First-principles data

monoclinic RbVBr6 [C2/m]
functional: N12
remark: doubtful
CBM effective mass: 2.25 m₀

monoclinic Al5InSbAs5 [Cm]
functional: HSE06
computed band gap Eg: 0.66 eV

Cd2AgInS4 [Cm], on the lattice of Mg2AgInS4
functional: HSE06
computed minimum vertical band gap: 1.387 eV

orthorhombic Sc4In2AsTe [Cmmm]
functional: r²SCAN
remark: without LO-TO splitting
maximum zone-center phonon frequency (no LO-TO splitting): 233 cm-1

hexagonal PbZnSSe [P6_3mc]
functional: PBEsol
average ε∞: 8.191
polarization-averaged long-wavelength refractive index: 2.862

orthorhombic ordered Cs0.25K0.5Li0.25Cl [Cmmm]
functional: PBEsol
average ε∞: 2.614
polarization-averaged long-wavelength refractive index: 1.617

tetragonal ordered TiPtGe0.5Si0.5 [P-4m2], +2.4% isotropic strain within the (001) plane
functional: r²SCAN
average volume per atom: 17.5 Å^3/atom

CuPt-ordered InAlP2 [R3m], +1% uniaxial strain along [0001]
functional: r²SCAN
average transverse strain: -0.211 %